DFT results

Ti₄SiAs₃ in No. 187, spin-orbit: if heavy | isotropic Eliashberg theory in r2SCAN | isotropic Eliashberg Tc (r2SCAN, SOC-corrected where applicable) 0.0 K
Sc₃BN in No. 166, spin-orbit: if heavy | isotropic Eliashberg theory in r2SCAN | isotropic Eliashberg Tc (r2SCAN, SOC-corrected where applicable) 0.3 K
ZrB₁₂ (zirconium dodecaboride) in No. 225, spin-orbit: if heavy | isotropic Eliashberg theory in r2SCAN | isotropic Eliashberg Tc (r2SCAN, SOC-corrected where applicable) 5.2 K
Heusler ScPd₂Sn, spin-orbit: if heavy | Eliashberg theory (on r2SCAN's linear response, with PBEsol's spin-orbit correction) | isotropic Eliashberg Tc (r2SCAN, SOC-corrected where applicable) 2.8 K | anisotropic Migdal–Eliashberg critical temperature Tc (r²SCAN, SOC-corrected where applicable) 3.1 K | λep (r2SCAN, with any SOC correction) 0.77 | r2SCAN logarithmically averaged phonon energy ħω_log, with the spin-orbit coupling correction if any 7.5 meV | linear specific heat coefficient γel (r2SCAN, incl. any SOC correction) 7.14 mJ/(mol K²) | clean-limit London penetration depth (r2SCAN, with any spin-orbit correction) 59 nm
NbSi₂P₄ in No. 160, spin-orbit: if heavy | isotropic Eliashberg theory in r2SCAN | isotropic Eliashberg Tc (r2SCAN, SOC-corrected where applicable) 11.7 K
Ti₂PTe₂ in No. 166, spin-orbit: if heavy | Eliashberg theory (on r2SCAN's linear response, with PBEsol's spin-orbit correction) | isotropic Eliashberg Tc (r2SCAN, SOC-corrected where applicable) 0.0 K | anisotropic Migdal–Eliashberg critical temperature Tc (r²SCAN, SOC-corrected where applicable) 0.0 K | λep (r2SCAN, with any SOC correction) 0.32 | r2SCAN logarithmically averaged phonon energy ħω_log, with the spin-orbit coupling correction if any 20.5 meV | linear specific heat coefficient γel (r2SCAN, incl. any SOC correction) 5.83 mJ/(mol K²) | product λ⟨ω²⟩ of EPC constant and mean square phonon frequency in r2SCAN, with any SOC correction 200 meV²
ZrZn₃ in No. 221, spin-orbit: if heavy | isotropic Eliashberg theory in r2SCAN | isotropic Eliashberg Tc (r2SCAN, SOC-corrected where applicable) 2.1 K
MgAl₃ in No. 221 | isotropic Eliashberg theory in r2SCAN | isotropic Eliashberg Tc (r2SCAN, SOC-corrected where applicable) 0.4 K
Ti4N3 in C2/m | isotropic Eliashberg theory in r2SCAN | isotropic Eliashberg Tc (r2SCAN, SOC-corrected where applicable) 0.6 K